DFT results

When an O atom (bonded to 1 In, 2 Ga and 1 Zn; 3.97 Å from the defect) at interstitial H (charge +1; as a hydroxyl; nearest metals In at 2.5 Å, Zn at 2.5 Å, In at 2.6 Å, In at 2.8 Å and In at 3.0 Å) in amorphous In-Ga-Zn oxide (In:Ga:Zn = 4:1:1) is calculated with r²SCAN (remark: such values missed their lab check; a learned potential made the glass), the ¹⁷O quadrupole coupling C_Q (eQV_zz/h) is -2.72 MHz and the quadrupole asymmetry parameter η is 0.46.
We ran LAK on r²SCAN geometries on an O atom (bonded to 3 In and 1 Ga at 1.92 to 2.38 Å) in amorphous indium gallium oxide with an atomic In:Ga ratio of 1:2 (defect-free, melt-quenched sample 3) (remark: such values missed their lab check; a learned potential made the glass) and found that its ¹⁷O quadrupole coupling C_Q (eQV_zz/h) is -1.20 MHz.
When an O atom (bonded to 4 Zn; 3.00 Å from the defect) at an O vacancy holding one H (charge +1; as H on metal; the missing O was bonded to 1 Ga and 2 Zn; nearest metals Ga at 1.8 Å, Zn at 1.9 Å, Zn at 2.4 Å, Zn at 3.3 Å and Zn at 3.6 Å) in amorphous gallium zinc oxide with an atomic Ga:Zn ratio of 1:5 is calculated with r²SCAN (remark: such values missed their lab check; a learned potential made the glass), the ¹⁷O quadrupole coupling C_Q (eQV_zz/h) is 3.53 MHz and the quadrupole asymmetry parameter η is 0.84.
When an O atom (bonded to 2 Ga and 2 Zn; 3.20 Å from the defect) at an O vacancy holding two H (charge +2; as one H on metal and a hydroxyl; the missing O was bonded to 2 Ga and 1 Zn; nearest metals Ga at 1.7 Å, Ga at 1.9 Å, Zn at 2.3 Å, Zn at 2.7 Å and Ga at 3.4 Å) in amorphous gallium zinc oxide with an atomic Ga:Zn ratio of 1:1 is calculated with LAK on r²SCAN geometries (remark: such values missed their lab check; a learned potential made the glass), the ¹⁷O quadrupole coupling C_Q (eQV_zz/h) is -2.37 MHz.